Simulation summary

Task: estimate the DFT (PBEsol) result for a neutral Li-on-Ti antisite in Li2TiSiO5 in P4/nmm (36-atom cell, from the pure elements).
Answer: formation enthalpy 10.57 eV